Simulation summary

Within BEEF-vdW, tetragonal ordered Cd$_{0.8}$Hg$_{0.2}$Te (I$\bar{4}$m2, #119) is found to have a directionally averaged hole effective mass (harmonic mean) of 0.097 m_0. Within DFT-r2SCAN, a neutral Pd-site vacancy ($\mathrm{V_{Pd}}$) in tetragonal intermetallic PdIn$_{2}$ (I4/mcm, #140) (24-atom cell) is found to have an average outward relaxation of the first-neighbor shell around the defect of -0.043 Å and a largest host-atom relaxation distance of 0.055 Å. P at the Se position ($\mathrm{P_{Se}}$) in orthorhombic Cd$_{3}$HgS$_{3}$Se (Amm2, #38) (1 in 4) was studied in DFT-r2SCAN, where its a equals 4.157 Å, its b equals 8.411 Å, its lattice constant c equals 11.97 Å, its average distance from the dopant site to its 4 nearest neighbors equals 2.502 Å and its relative change in volume per atom equals -0.804 %. Within DFT-HSE06, Sc8SiAs3Te4 (R-3m) is found to have a DOS near E$_{F}$ (about ±0.4 eV) of 0.323 states/eV per atom. cubic Sc$_{6}$Si$_{2}$C (111) (Fm$\bar{3}$m, #225) (15.0 Å film) was studied in HSE12s (remark: doubtful: it includes the strain energy of another functional's geometry), where its surface energy per unit area equals 1.14 J m-2. Within DFT-PBEsol, a neutral La-site vacancy ($\mathrm{V_{La}}$) in hexagonal intermetallic Ca$_{2}$La$_{3}$Sn$_{3}$ (P6$_{3}$/mcm, #193) (32-atom cell, from the pure elements) is found to have an E$_{form}$ of 2.63 eV. Within DFT-HSE06, a neutral Mg-on-Zn antisite in MgCdZn2O4 (Cmmm) (32-atom cell) is found to have an average outward relaxation of the first-neighbor shell around the defect of -0.021 Å and a largest host-atom relaxation distance of 0.023 Å. orthorhombic RhGeTe (100) (Pbca, #61) (9.5 Å film) was studied in HISS, where its theoretical VBM–CBM gap equals 0.60 eV. Within DFT-HSE06, tetragonal intermetallic Sc$_{3}$Ru$_{2}$Pt (110) (P4/mmm, #123) (9.1 Å film) is found to have a theoretical VBM–CBM gap of 0.00 eV. Within mBEEF, MgCaO2 (Pmmn) is found to have a volume per atom of 11.8 A^3/atom. Within DFT-r2SCAN, Hf substituting for Zr (site 2 of 2) in Zr4InC2Se (P-6m2) (1 in 16) is found to have a DOS near E$_{F}$ (about ±0.4 eV) of 0.232 states/eV per atom. Within OFR2, Pb at the Al position ($\mathrm{Pb_{Al}}$) (site 2 of 4) in orthorhombic intermetallic TiWPt$_{2}$Al$_{4}$ (Pmm2, #25) (1 in 16) is found to have a DOS near E$_{F}$ (about ±0.4 eV) of 0.550 states/eV per atom.